Calculations on a surface Si atom (bonded to 3 Si, and to N of the adsorbate; 1.2 Å below the adsorbate-free surface's top heavy atom) beside reacted NF3 (split into FN (on Si) and 2 × F (on Si)) on Si(100)-(2×1), with one H on each dimer atom (coverage 0.85 per nm²) with r²SCAN+rVV10 (remark: other products may be lower) yield a lower end of the Si–Si bond-length range of 2.32 Å, a longest Si–Si bond length of 2.41 Å and a d(Si–N_ads) of 1.77 Å.
With r²SCAN+rVV10, we obtain for a surface Si atom (bonded to 2 Si and 4 Ti, and to Si of the adsorbate; 0.1 Å below the adsorbate-free surface's top heavy atom; one of 2 alike) beside intact adsorbed SiH2Cl2 on bare C54-phase TiSi2(001) (θ = 0.64 nm⁻²) (remark: the thin slab distorts; the surface is metastable, as it has a lower form; at best metastable, as a reacted form is lower) a lower end of the Si–Si bond-length range of 2.45 Å, a longest Si–Si bond length of 2.61 Å, a smallest bonded Si–Ti distance of 2.56 Å, a longest Si-Ti bond distance of 2.79 Å and a d(Si–Si) to the adsorbate of 2.58 Å.